Computed values

We ran r2SCAN meta-GGA on Cr2ScGeS6 (R3, rhombohedral) and found that its Sc 3d partial density of states at the Fermi level per eV per Sc atom is 0.15, its Cr 3d partial density of states at the Fermi level per eV per Cr atom is 0.29, its Ge 4s partial density of states at the Fermi level per eV per Ge atom is 0.25, its Ge 4p partial density of states at the Fermi level per eV per Ge atom is 0.016 and its S 3p partial density of states at the Fermi level per eV per S atom is 0.11. When Co6ScGe4Si2 (P6/mmm, hexagonal) is calculated with r2SCAN meta-GGA, the Sc 3d partial density of states at the Fermi level per eV per Sc atom is 0.51, the Co 3d partial density of states at the Fermi level per eV per Co atom is 0.50, the Ge 4s partial density of states at the Fermi level per eV per Ge atom is 0.025, the Ge 4p partial density of states at the Fermi level per eV per Ge atom is 0.13 and the Si 3p partial density of states at the Fermi level per eV per Si atom is 0.15. When Rh6Ni5V (Immm, orthorhombic) is calculated with r2SCAN meta-GGA, the V 3d partial density of states at the Fermi level per eV per V atom is 0.64, the Ni 3d partial density of states at the Fermi level per eV per Ni atom is 0.98 and the Rh 4d partial density of states at the Fermi level per eV per Rh atom is 0.87. We ran r2SCAN meta-GGA on Ir3FeLa2As4 (P-4m2, tetragonal) and found that its La 5d partial density of states at the Fermi level per eV per La atom is 0.39, its La 4f partial density of states at the Fermi level per eV per La atom is 0.073, its Fe 3d partial density of states at the Fermi level per eV per Fe atom is 1.05, its Ir 5d partial density of states at the Fermi level per eV per Ir atom is 0.37, its As 4s partial density of states at the Fermi level per eV per As atom is 0.037 and its As 4p partial density of states at the Fermi level per eV per As atom is 0.18. When AlPd2Mg2 (Immm, orthorhombic) is calculated with r2SCAN meta-GGA, the Pd 4d partial density of states at the Fermi level per eV per Pd atom is 0.14 and the Al 3p partial density of states at the Fermi level per eV per Al atom is 0.63. When Ba2PtZn2 (C2/m) is calculated with r2SCAN meta-GGA, the Ba 5d partial density of states at the Fermi level per eV per Ba atom is 0.78, the Pt 5d partial density of states at the Fermi level per eV per Pt atom is 0.13 and the Zn 3d partial density of states at the Fermi level per eV per Zn atom is 0.005. When Ga3Ir2NiZr3 (P-62m, hexagonal) is calculated with r2SCAN meta-GGA, the Zr 4d partial density of states at the Fermi level per eV per Zr atom is 0.39, the Ni 3d partial density of states at the Fermi level per eV per Ni atom is 0.29, the Ir 5d partial density of states at the Fermi level per eV per Ir atom is 0.35, the Ga 4s partial density of states at the Fermi level per eV per Ga atom is 0.013 and the Ga 4p partial density of states at the Fermi level per eV per Ga atom is 0.30. When IrBrCl3 (Cc, monoclinic) is calculated with r2SCAN+rVV10, the Ir 5d partial density of states at the Fermi level per eV per Ir atom is 0.63, the Br 4p partial density of states at the Fermi level per eV per Br atom is 0.48 and the Cl 3p partial density of states at the Fermi level per eV per Cl atom is 0.14.